DFT results

HSE06@PBE predicts that a sheet of HfSn$_{2}$S$_{6}$ [R$\bar{3}$, #148] (layer number N = 1) has a computed band gap of 1.98 eV.
DFT-r2SCAN predicts that TaW$_{2}$Si$_{6}$ [C2/m, #12] has a lattice constant a of 8.544 Å, a lattice constant b of 3.223 Å, a lattice constant c of 9.710 Å, a density of 9.619 g/cm³, a mean distance to the nearest neighbour of 2.623 Å and a β of the conventional cell of 112.2 °.
DFT-PBE predicts that NbO$_{2}$ (100) [C2/m, #12] (12.4 Å slab) has a density of states within about 0.2 eV of the Fermi level of 0.413 states/eV per atom.
DFT-PBEsol predicts that MgCdSTe [R3m] has a formation energy of -0.73 eV/atom.
DFT-r2SCAN gives TiVSi$_{4}$ [Amm2, #38] a density of states within about 0.2 eV of the Fermi level of 0.443 states/eV per atom.
DFT-PBEsol gives MgHgIn$_{4}$S$_{8}$ [F$\bar{4}$3m, #216] a bulk modulus of 71 GPa.
DFT (LDA) predicts that a Sc substitutional on W (ScW) in a sheet of WTe$_{2}$ (1-in-12 replacement) has a lattice constant a of 3.476 Å, a height between the outermost atoms of 3.692 Å, a mean distance from the doped site to its 6 nearest neighbours of 2.791 Å and a change in area per atom of 0.856 %.
DFT-PBEsol predicts that a Li substitutional on Mg (LiMg) (site 2 of 2) in ordered Mg$_{0.8}$Zn$_{0.2}$O [R$\bar{3}$m, #166] (1-in-16 replacement) has a lattice constant a of 2.981 Å, a lattice constant c of 36.58 Å, a mean distance from the doped site to its 6 nearest neighbours of 2.153 Å and a change in volume per atom of -0.297 %.